Computed values

* Ge-for-Al substitution at the Σ5 (310)[001] symmetric tilt grain boundary in RhAl of CsCl type, Al substitutional site, 1.9 Å off the boundary plane, 1 solute/0.84 nm²: r2SCAN (remark: not checked against measurements) bulk-to-segregation-site energy difference for the solute, substitutional in bulk RhAl as reference (negative = exothermic segregation) -0.68 eV